{"formula": "Na2LiCoH6", "sg": "P-3m1", "case": "neutral Co-on-Li antisite, 60-atom cell, from the pure elements", "xc": "DFT (r2SCAN)", "ΔE_f [eV]": 1.6}
{"formula": "In2Au2Sn", "sg": "P21/m", "case": "(010)-oriented surface, 4.7 Å film", "xc": "BEEF-vdW", "remark": "doubtful: it includes the strain energy of another functional's geometry", "surface energy γ [J/m2]": 0.4}
{"formula": "delta-AuSn", "sg": "P63/mmc", "case": "Si at the Sn position, 6.25% Si", "xc": "hybrid DFT (HSE06)", "DOS within ~0.4 eV of E_F [states/eV per atom]": 0.272}
{"formula": "rhombohedral Ni3Se2", "sg": "R32", "case": "(0001) surface, 9.5 Å film", "xc": "DFT (LDA)", "workfunction [eV]": 5.3}
{"formula": "MnPt2Ni9", "case": "slab cut parallel to the (0001) plane, about 12 Å thick ({111} on the underlying cubic axes), with Fe for the outermost Ni", "xc": "DFT (r2SCAN)", "DOS within ~0.2 eV of E_F [states/eV per atom]": 0.669, "spin polarization ratio near the Fermi energy [%]": -67.19, "largest local spin magnetic moment μ_spin [μB]": 3.725}
{"formula": "Nb2Mo2AlC3", "sg": "P63/mmc", "case": "W at the Mo position, 25% W", "xc": "HSEsol", "DOS within ~0.4 eV of E_F [states/eV per atom]": 0.353}
{"formula": "Ga14Se7Bi2Te12", "sg": "P1", "case": "close pair", "xc": "MACE-MPA-0+D3(BJ) (machine-learned potential)", "binding energy E_b of the defect pair (negative for attraction) [eV]": 0.005}
{"formula": "MoPd12Au3", "sg": "P4/mmm", "case": "Ni substituting for Au (site 2 of 2), 1 in 6", "xc": "DFT-PBEsol", "remark": "doubtful", "total magnetic moment per cell [μB]": 1.227}
{"formula": "Ti4TaRu3Al2", "sg": "P4mm", "case": "(110)-oriented surface, 8.5 Å film", "xc": "PET-MAD-S 1.6 (machine-learned potential)", "surface energy γ [J/m2]": 2.1}
{"formula": "CrFeCo4Al2", "sg": "R-3m", "case": "Cd at the Al position, 12.5% Cd", "xc": "DFT-PBEsol", "remark": "doubtful", "DOS within ~0.4 eV of E_F [states/eV per atom]": 0.742, "spin polarization ratio near the Fermi energy [%]": 57.28, "total magnetic moment per cell [μB]": 31.04, "largest local spin magnetic moment μ_spin [μB]": 2.716}
{"formula": "BaFeRhAs2", "sg": "I-4m2", "case": "(100)-oriented surface, 6.0 Å film", "xc": "r2SCAN+rVV10", "workfunction [eV]": 3.5}
{"formula": "RhNi4", "sg": "I4/mmm", "xc": "r2SCAN+rVV10", "DOS within ~0.2 eV of E_F [states/eV per atom]": 1.139, "spin polarization ratio near the Fermi energy [%]": -69.81, "largest local spin magnetic moment μ_spin [μB]": 0.881}
{"formula": "Ca2Cu3Zn", "sg": "P63/mmc", "xc": "hybrid DFT (HSE06)", "DOS within ~0.4 eV of E_F [states/eV per atom]": 0.431}
{"formula": "Sr3Pd2As3", "sg": "P21/m", "case": "neutral Pd-site vacancy, 32-atom cell, from the pure elements", "xc": "DFT (r2SCAN)", "ΔE_f [eV]": 0.9}
{"formula": "CsCl-type cesium hydride", "sg": "Pm-3m", "case": "(110)-oriented surface, 13.1 Å film", "xc": "hybrid DFT (HSE06)", "remark": "doubtful: the cell, or its vacuum, may be too small for this result", "calculated E_g [eV]": 2.8, "measured": "CsH (Fm-3m): band gap = 4.4 eV (at zero pressure)"}
{"formula": "ordered In0.5Ga0.25Al0.25P", "sg": "Pm", "case": "neutral In-site vacancy (site 2 of 4), 32-atom cell, from the pure elements", "xc": "DFT (r2SCAN)", "ΔE_f [eV]": 4.5}
{"formula": "SrGa4O7", "sg": "Pmn21", "case": "neutral Ga vacancy (site 1 of 2), 48-atom cell", "xc": "hybrid DFT (HSE06)", "remark": "doubtful", "calculated widest DOS gap near the Fermi level E_F [eV]": 2.711}
{"formula": "Al6As5N", "sg": "P31m", "xc": "PET-OMAD-S (machine-learned potential)", "isotropic aggregate V_P [km/s]": 5.968, "transverse wave speed c_T in a polycrystalline solid [km/s]": 3.311, "θ_D from the mean sound velocity [K]": 403.7}
{"formula": "Co3Pt4Cu", "sg": "P4/mmm", "case": "(110) surface, 3.8 Å film", "xc": "r2SCAN+rVV10", "workfunction [eV]": 5.2}
{"formula": "Mn2IrNi3Ga2", "sg": "P-4m2", "xc": "DFT-PBEsol", "DOS within ~0.4 eV of E_F [states/eV per atom]": 0.615, "spin polarization ratio near the Fermi energy [%]": 17.81, "largest local spin magnetic moment μ_spin [μB]": 3.229}
{"formula": "Al5Sb3Te3", "sg": "Pmm2", "xc": "hybrid DFT (HSE06)", "calculated widest DOS gap near the Fermi level E_F [eV]": 1.469, "calculated energy of the lowest unoccupied state relative to the highest occupied state [eV]": 1.469}
{"formula": "CaLa2Zn3", "sg": "P4/mmm", "case": "neutral Zn-site vacancy (next to 8 La), 24-atom cell, from the pure elements", "xc": "r2SCAN+SOC", "remark": "doubtful: it includes the strain energy of another functional's geometry", "ΔE_f [eV]": 1.0}
{"formula": "Mo3SnS7Te", "sg": "P3m1", "case": "V substituting for Mo (site 1 of 3), 1 in 9", "xc": "r2SCAN+rVV10", "substitutional energy [eV]": -0.1}
{"formula": "Al7PSb6", "sg": "I-4m2", "case": "B at the Al position (site 1 of 4), 1 in 14", "xc": "hybrid DFT (HSE06)", "calculated widest DOS gap near the Fermi level E_F [eV]": 1.369, "calculated energy of the lowest unoccupied state relative to the highest occupied state [eV]": 1.369}
{"formula": "YCoAl2", "sg": "Cmcm", "case": "(001)-oriented surface, 10.5 Å film", "xc": "DFT (r2SCAN)", "DOS within ~0.2 eV of E_F [states/eV per atom]": 0.608}
{"formula": "PdB11Si4", "sg": "P1", "case": "middle pair", "xc": "hybrid DFT (HSE06)", "remark": "doubtful: it includes the strain energy of another functional's geometry", "binding energy E_b of the defect pair (negative for attraction) [eV]": -2.794}
{"formula": "ordered Al0.375In0.375Ga0.25P0.25As0.75", "sg": "Cm", "xc": "PET-MAD-S 1.6+D3(BJ) (machine-learned potential)", "cell volume per atom [Å^3/atom]": 24}
{"formula": "CrAl", "sg": "P4/nmm", "case": "(101)-oriented surface, 10.6 Å film", "xc": "hybrid DFT (HSE06)", "remark": "doubtful: it includes the strain energy of another functional's geometry", "surface energy γ [J/m2]": 2.5}
{"formula": "VMo2CrO6", "sg": "R3", "xc": "r2SCAN-L", "remark": "doubtful", "calculated energy of the lowest unoccupied state relative to the highest occupied state [eV]": 0.000}
{"formula": "InSn3Bi", "sg": "P21/m", "case": "(100)-oriented surface, 7.7 Å film", "xc": "DFT-PBEsol", "remark": "doubtful", "DOS within ~0.2 eV of E_F [states/eV per atom]": 0.501}
{"formula": "NbSe2I2", "case": "two-dimensional structure", "xc": "HSE12", "calculated widest DOS gap near the Fermi level E_F [eV]": 2.374, "calculated energy of the lowest unoccupied state relative to the highest occupied state [eV]": 2.374}
{"formula": "ordered Mg0.5Zn0.5Sn3O4", "case": "two-dimensional structure", "xc": "LAK", "remark": "doubtful", "VBM depth below vacuum [eV]": 3.3}